Simulation summary

Task: estimate the SevenNet-0 (machine-learned potential) result for SrGeCl6 (space group Fm-3m, No. 225).
Answer: lowest optical phonon frequency at Γ (imaginary shown as negative) -34.19 cm^-1